First-principles data

Crystal & Space group & Case & Method & Bulk resistivity at room temperature [micro-ohm cm] & experimental value \\
\hline
Zr3Al & Pmmn & - & PBEsol & 99.2 & Zr3Al (Pm-3m): resistivity = 93 μΩ cm (293 K) \\
TiVSi & No. 129 & - & PBEsol & 29.4 & - \\
GaPtLi$_{2}$ & No. 216 & - & PBEsol & 8.4 & - \\
BaSrZn$_{2}$SiGa & No. 156 & on the lattice of BaSrZn2SiSn & r2SCAN & 76.1 & - \\